DFT results

r²SCAN+U predicts that Bi6VO8(PO4)2 (C2) has a distance between the nearest phosphorus and oxygen atoms of 1.52 Å, a distance between the nearest vanadium and oxygen atoms of 1.78 Å and a distance between the nearest bismuth and oxygen atoms of 2.20 Å.

r²SCAN+rVV10 predicts that Y<sub>2</sub>(CO<sub>3</sub>)<sub>2</sub>(C<sub>2</sub>O<sub>4</sub>)·2H<sub>2</sub>O (Cmcm, #63) has a valence-band separation E<sub>v1</sub> − E<sub>v2</sub> of 0.00 eV.

r²SCAN+rVV10 gives Ba<sub>5</sub>CrN<sub>5</sub> (C2/m, #12) an average Bader volume per Ba atom of 31.7 Å^3, an average Bader volume per Cr atom of 7.6 Å^3 and an average Bader volume per N atom of 18.0 Å^3.

r2SCAN meta-GGA predicts that VIr<sub>3</sub>In<sub>2</sub> (P4/mmm, #123) has a mean Bader effective charge Q<sub>B</sub> of V of 1.34 e, a mean Bader effective charge Q<sub>B</sub> of Ir of -0.98 e and a mean Bader effective charge Q<sub>B</sub> of In of 0.80 e.

r2SCAN meta-GGA gives Tm<sub>2</sub>Ni<sub>2</sub>In (Cmmm, #65) a density of states at the Fermi energy of 0.49 per eV per atom.

r²SCAN+rVV10 predicts that PdPtTe<sub>3</sub> (R-3, #148) has a density of states at the Fermi level with spin-orbit coupling of 0.45 per eV per atom.

HSE06 hybrid DFT predicts that Na<sub>2</sub>Li<sub>2</sub>ZrSe<sub>4</sub> (C2/m, #12) has a theoretical energy gap of 1.63 eV.

r²SCAN+U predicts that Mg<sub>2</sub>Ta<sub>2</sub>VO<sub>8</sub> (C2/c, #15) has a band gap pressure coefficient of -33.5 meV/GPa, a theoretical V(dE_g/dV) of 5.08 eV, a theoretical V(∂E<sub>g</sub>^dir/∂V) of 5.00 eV, a logarithmic derivative of the magnetic moment with respect to volume of 0.23 and a B of 152 GPa.

r²SCAN+U gives Na<sub>2</sub>BaNpF<sub>8</sub> (I-4m2, #119) a theoretical direct band gap of 2.64 eV and a theoretical band gap including spin-orbit coupling of 2.40 eV.

r²SCAN+rVV10 predicts that AgCu<sub>3</sub>In<sub>4</sub>Te<sub>8</sub> (P1, #1) has an average Bader volume per Ag atom of 25.0 Å^3, an average Bader volume per Cu atom of 17.2 Å^3, an average Bader volume per In atom of 24.6 Å^3 and an average Bader volume per Te atom of 39.5 Å^3.

r2SCAN meta-GGA predicts that LuBi<sub>2</sub>O<sub>4</sub>I (P4/mmm, #123) has an elastic modulus c<sub>11</sub> of 171 GPa, an elastic modulus c<sub>12</sub> of 86.5 GPa, an elastic modulus c<sub>13</sub> of 34.2 GPa, an elastic modulus c<sub>33</sub> of 87.5 GPa, an elastic modulus c<sub>44</sub> of 28.8 GPa and an elastic modulus c<sub>66</sub> of 86.3 GPa.

r2SCAN meta-GGA predicts that Ra<sub>2</sub>AlAmO<sub>5</sub> (P2<sub>1</sub>, #4) has a m*<sub>h</sub>,b of 45 m_0.

r2SCAN meta-GGA gives NiS (P6<sub>3</sub>/m, #176) a (ρλ)_max (worst transport axis) of 33.2 ×10⁻¹⁶ Ω m².

r²SCAN+rVV10 gives C6H6MnO6S (Pnma) an O 2p PDOS per atom integrated over occupied states of 4.8, a band center ε_2p − E<sub>VBM</sub> of occupied O states of -5.09 eV, a S 3p PDOS per atom integrated over occupied states of 3.7 and a band center ε_3p − E<sub>VBM</sub> of occupied S states of -4.16 eV.

r²SCAN+U predicts that Rb2Np3IrO12 (P1) has a Rb 4p PDOS per atom integrated over occupied states of 6.0, a band center ε_4p − E<sub>VBM</sub> of occupied Rb states of -10.78 eV, a Np 6d PDOS per atom integrated over occupied states of 1.6, a band center ε_6d − E<sub>VBM</sub> of occupied Np states of -4.64 eV, a Np 5f PDOS per atom integrated over occupied states of 3.6 and a band center ε_5f − E<sub>VBM</sub> of occupied Np states of -2.69 eV.

r2SCAN meta-GGA predicts that Cu<sub>2</sub>Cl<sub>3</sub> (Cc, #9) has an E<sub>form</sub> of -0.69 eV per atom.

r2SCAN meta-GGA predicts that VMnFe4Si2 (R-3m) has a magnetization of 0.54 T and a spin polarization of the density of states at the Fermi level of 100 %.

r2SCAN meta-GGA gives W2RhIr (Pmmm) an ε<sub>2</sub>^inter(3 eV) of 23 and an ε<sub>2</sub>^inter(5 eV) of 14.

r²SCAN+rVV10 gives HgSnBrCl (Pm) an E<sub>form</sub> of -0.66 eV per atom.

r²SCAN+rVV10 gives InTiTe<sub>2</sub> (P-3m1, #164) a distance between the nearest titanium and tellurium atoms of 2.81 Å and a distance between the nearest indium and tellurium atoms of 3.39 Å.

r2SCAN meta-GGA gives Ba<sub>8</sub>SrGa<sub>2</sub> (C2/m, #12) a mean Bader effective charge Q<sub>B</sub> of Ba of 0.60 e, a mean Bader effective charge Q<sub>B</sub> of Sr of -0.52 e and a mean Bader effective charge Q<sub>B</sub> of Ga of -2.15 e.

r²SCAN+rVV10 gives SbAs<sub>3</sub> (R-3m, #166) a shear modulus μ of 22.4 GPa, a Young's modulus of 56.5 GPa, a Poisson's ratio ν of 0.26, a D<sub>calc</sub> of 5.86 g cm⁻³, a B of 31.8 GPa and a universal anisotropy factor A<sub>U</sub> of 5.8.

r2SCAN meta-GGA predicts that CdGeN<sub>2</sub> (I-42d, #122) has an effective mass of electrons in the (001) plane of 0.16 m_0 and an electron effective mass m<sub>e</sub>* along the c direction of 0.14 m_0.

r2SCAN meta-GGA predicts that Sr3Mg7Ag2 (R-3m) has a mean Bader effective charge Q<sub>B</sub> of Sr of 1.22 e, a mean Bader effective charge Q<sub>B</sub> of Mg of 0.28 e and a mean Bader effective charge Q<sub>B</sub> of Ag of -2.81 e.